Simulation summary

Crystal  Symmetry  System  Method  Remark  Result
Al2Ni5Pt  I4/mmm, no. 139  -  DFT-PBEsol  -  calculated E_gap 0.0 eV
Ta4N5  I4/m  -  RPA@r²SCAN  -  E_form -1.2 eV/atom
Ge3TaTi2  Cmmm, no. 65  -  DFT-PBEsol  -  density of electronic states g(E) within roughly 0.2 eV on either side of the Fermi level 0.567 states/eV per atom
P2Pt2U  P4/nmm, no. 129  -  DFT (LDA)  -  atomic volume 16 Å^3/atom
CrSn4C5  P3m1  -  DFT (r2SCAN)  -  magnetization M 0.2 μ_B/atom
IrPtNi2Al4  I4mm  +3% uniaxial strain along [110], other dimensions held  DFT (r2SCAN)  -  density of electronic states g(E) within roughly 0.2 eV on either side of the Fermi level 0.451 states/eV per atom; energy relative to the unstrained structure 7.973 meV/atom; tension-positive uniaxial stress 6.232 GPa
Ba6MgO2Pb  Fm-3m, no. 225  biaxially strained by +1% in the (001) plane  DFT (r2SCAN)  -  density of electronic states g(E) within roughly 0.2 eV on either side of the Fermi level 0.873 states/eV per atom; energy relative to the unstrained structure 0.992 meV/atom; direction-averaged in-plane stress σ_ip (positive for tension) 0.465 GPa
O6Pt2Sr  P-31m, no. 162  -  PET-OMat-S (machine-learned potential)  -  elastic constant C44 35.13 GPa; Poisson's ratio (Voigt–Reuss–Hill average) 0.331; polycrystalline longitudinal elastic wave velocity v_l 4.316 km s⁻¹; transverse acoustic velocity v_T in polycrystalline form 2.170 km s⁻¹; Debye characteristic temperature from elastic data 296.3 K
CaGe4O10Sr  P1, no. 1  -  DFT (r2SCAN)  -  E_form -2.3 eV/atom
MnSe3V  P2_1/m, no. 11  -  TM  doubtful: it includes the strain energy of another functional's geometry  E_form -0.7 eV/atom
C3NSi2Ti8  Cm, no. 8  -  r²SCAN+rVV10  -  density of electronic states g(E) within roughly 0.4 eV on either side of the Fermi level 0.436 states/eV per atom
SiSn  F-43m  +0.75% biaxial strain in the (111) plane  DFT (r2SCAN)  -  atomic volume 28 Å^3/atom
Ba3NaO9Ta2  P-3m1, no. 164  -  MACE-MPA-0 (machine-learned potential)  -  G_H 43.36 GPa; Hill-averaged Young's modulus 113.5 GPa; elastic constant C11 171.1 GPa; elastic constant C12 67.08 GPa; elastic constant C13 61.82 GPa; elastic constant C33 165.5 GPa
Hf3Mn3Ru4Ir2  P4/mmm  -  DFT (r2SCAN)  -  calculated E_gap 0.0 eV
CoPtPd2  Pmm2  -  DFT (r2SCAN)  -  magnetization M 0.8 μ_B/atom
Al4N2PAs  Pmm2  -  r²SCAN+D3(BJ)  -  atomic volume 20 Å^3/atom